First-principles data

Crystal, Space group, Case, Method, Remark, Result, expt.
CsSnI2Br, P4/mmm, +1.6% biaxial strain in the (001) plane, LDA, -, lowest Γ-point phonon frequency excluding acoustic modes (imaginary reported as negative) -67.54 cm-1, -
zinc-blende silver monobromide, -, "+1.5% (001) biaxial strain, out-of-plane dimension fixed", GGA-PBE, -, lowest Γ-point phonon frequency excluding acoustic modes (imaginary reported as negative) 86.70 cm-1, -
trigonal Cd2Zn2S3Te, "P3m1, No. 156", -, MACE-MPA-0 (machine-learned potential), -, lowest Γ-point phonon frequency excluding acoustic modes (imaginary reported as negative) 26.35 cm-1, -
orthorhombic PdFe2, "Immm, No. 71", -, EAM (force field), doubtful: it relaxed to a cell whose proportions differ from the given one's by over 8%, lowest Γ-point phonon frequency excluding acoustic modes (imaginary reported as negative) 182.1 cm-1, -
wurtzite AlN, P63mc, "-4.5% biaxial strain in the (11-20) plane, other dimensions held", GGA-PBE, -, lowest Γ-point phonon frequency excluding acoustic modes (imaginary reported as negative) 234.7 cm-1; mean clamped-ion dielectric constant 4.395; mean long-wavelength refractive index 2.096, "unstrained AlN (P63mc): electronic permittivity 4.6; unstrained AlN (wurtzite, P63mc): refractive index 2.15 (300 K, infrared)"
trigonal RhCo, "P3m1, No. 156", -, SevenNet-l3i5 (machine-learned potential), -, lowest Γ-point phonon frequency excluding acoustic modes (imaginary reported as negative) 24.91 cm-1, -
Heusler Rh2CuSn, -, "biaxial ε_∥ = +2.4%, (001) plane", GGA-PBEsol, -, lowest Γ-point phonon frequency excluding acoustic modes (imaginary reported as negative) 147.3 cm-1, -
α-PbO2-type tin(IV) oxide, "Pbcn, No. 60", -0.75% [100] uniaxial strain, r²SCAN, -, lowest Γ-point phonon frequency excluding acoustic modes (imaginary reported as negative) 145.0 cm-1; mean clamped-ion dielectric constant 4.203; mean long-wavelength refractive index 2.050, "unstrained SnO2 (P42/mnm): electronic permittivity 4.1 (approximate value); unstrained SnO2 (rutile, P42/mnm): refractive index 2 (approximate)"
tetragonal BaLaGaO4, "I4mm, No. 107", -, GGA-PBE, -, lowest Γ-point phonon frequency excluding acoustic modes (imaginary reported as negative) 59.35 cm-1, -
Sc2InAlN4, P2/m, -, GGA-PBE, -, lowest Γ-point phonon frequency excluding acoustic modes (imaginary reported as negative) 132.2 cm-1, -
tetragonal Al2PAs, "P-4m2, No. 115", -, GFN1-xTB (tight binding), -, lowest Γ-point phonon frequency excluding acoustic modes (imaginary reported as negative) 85.90 cm-1, -
GaB3N2As2, Cm, -, GFN1-xTB (tight binding), -, lowest Γ-point phonon frequency excluding acoustic modes (imaginary reported as negative) -101.3 cm-1, -
TaNbN2, P-6m2, -, PET-MAD-S 1.6 (machine-learned potential), -, lowest Γ-point phonon frequency excluding acoustic modes (imaginary reported as negative) 152.4 cm-1, -
hexagonal molybdenum mononitride, "P63/mmc, No. 194", "biaxial ε_∥ = -1.6%, (0001) plane", GGA-PBEsol, -, lowest Γ-point phonon frequency excluding acoustic modes (imaginary reported as negative) 119.5 cm-1, -
monoclinic In2GaAlN4, "P21, No. 4", -, PET-MAD-S 1.6 (machine-learned potential), -, lowest Γ-point phonon frequency excluding acoustic modes (imaginary reported as negative) 104.1 cm-1, -
ZrMo2O8, P-3m1, +0.75% biaxial strain in the (0001) plane, PBE+D3(BJ), -, lowest Γ-point phonon frequency excluding acoustic modes (imaginary reported as negative) 41.01 cm-1; mean clamped-ion dielectric constant 4.067; mean long-wavelength refractive index 2.017; refractive index difference n_e − n_o -0.199, -